First-principles data

CsBiSnSe3 [P3m1]; HSE; theoretical least direct gap: 1.06 eV
Pb<sub>3</sub>SnSe<sub>3</sub>I<sub>2</sub> [P3m1, trigonal]; r²SCAN+rVV10; density: 6.98 g/cm³; energy above competing phases: 25 meV/atom; cohesive energy: 3.27 eV/atom